crystal; space group; theory; remark; formation energy [eV per atom]
SnGe3O8; Cmmm; LDA; -; -2.01
Ba3CaSe4; P4/mmm; PBEsol; -; -2.01
Al2PAs; I-42d; r2SCAN; -; -0.69
AuInSe2; P1; PBEsol; -; -0.27
Ti4TaW3Al2; P4mm; SCAN; doubtful: it includes the strain energy of another functional's geometry; -0.20
InGa3SbAs3; Amm2; SevenNet-0 (machine-learned potential); -; -0.26
HgGaAsS; R3m; HSE06; -; -0.39
BaAl2Te2Se2; Pnc2; PBEsol; -; -1.07
cubic AuCaBi; -; MACE-MPA-0 (machine-learned potential); -; -0.71
CaMgAu2; P4/mmm; LDA; -; -0.71
HfTeHBr; R3m; HSE06+D3(BJ); -; -1.14
Mg4Pd2GaAl; P-6m2; PBEsol; -; -0.50
KAgO2; Cmcm; r2SCAN; -; -0.78
ScHfZnIn; P4mm; rev-vdW-DF2; -; -0.29
Cu2ScAlS4; I-42m; r2SCAN; -; -1.18
SrPtGa3; I4mm; r2SCAN; -; -0.74
Zr4C3N; P4/mmm; vdW-DF-cx; doubtful: it includes the strain energy of another functional's geometry; -1.27
W2TaB2; P4/mbm; LAK; -; -0.35
Mg2Y2HgAu3; I4mm; vdW-DF; -; -0.72
SnGe3Si8; P3m1; r2SCAN+SOC; doubtful: it includes the strain energy of another functional's geometry; 0.06
SrVNiAs2; I-4m2; PBEsol; -; -0.72
ZrVNb2N4; P3m1; r2SCAN; -; -1.36
SrMo2Si2C; P4/mmm; BLYP; -; -0.26
BaGa3Si; I4mm; TM; -; -0.44